Calculations on Cs₄RbGdSe₄ [Pmmn] with GGA-PBE yield a largest atomic moment of 6.93 μB, a magnetisation of 0.16 T and a lead of parallel spins over the best other order of 0.0 meV per magnetic atom.

With r2SCAN+rVV10, we obtain for beta-InCl a formation energy of -0.93 eV per atom. In the lab, InCl (P213) shows a formation enthalpy of -186 kJ/mol (298 K).

With HSE, we obtain for NaAgCl₂ [P6₃mc] a calculated least direct gap of 4.14 eV.

Calculations on DyTaRh₆ [Fm3̄m] with r²SCAN (remark: 4f levels left out) yield a calculated band gap of 0.00 eV.

Calculations on CsLuMgO3 [Cmcm] with G0W0 from r2SCAN (with r2SCAN's spin-orbit coupling added) yield a calculated least direct gap by G0W0 with spin-orbit coupling of 5.82 eV and a calculated excess of the least direct gap over the band gap by G0W0 with spin-orbit coupling of 0.00 eV.

With r2SCAN+U, we obtain for Li₂Ni₃TeO₈ [C2/m] a largest atomic moment of 1.66 μB, a magnetisation of 0.00 T and a lead of parallel spins over the best other order of -2 meV per magnetic atom.

Calculations on Cs₂NaYI₆ [Fm3̄m] with HSE06+D3 yield a volume of 43.3 Å³ per atom.

Calculations on CoVMoO₇ [P1̄] with r2SCAN+U yield a density of 4.03 g/cm³ and an energy above competing phases of 36 meV/atom.

Calculations on LuCo3B2 [P6/mmm] with PBEsol, Reuss's bound at 300 K yield a Reuss bulk modulus at 300 K by PBEsol of 226.1 GPa.

With r²SCAN, we obtain for antiperovskite Ni₃ZnN a shear modulus of 77 GPa and a Young's modulus of 206 GPa.

Calculations on MnVF₆ [P2₁/c] with r²SCAN yield a magnetic moment of 0.75 μB per atom.

With r2SCAN+U, we obtain for K₂NiPdF₆ [I4/m] a largest atomic moment of 1.69 μB and a magnetisation of 0.00 T.

With r²SCAN, we obtain for AlMoO₃ [R3̄] a density of 5.83 g/cm³, an energy above competing phases of 53 meV/atom and a cohesive energy of 6.10 eV/atom.

Calculations on Ta₂VWN₆ [Pmm2] with r²SCAN yield a magnetic moment of 0.06 μB per atom.

With r²SCAN, we obtain for KLiZrF₆ [Cmcm] a volume of 14.8 Å³ per atom.

Calculations on Na₂Zn(CO₃)₂ [R3̄] with r²SCAN yield a volume of 10.4 Å³ per atom.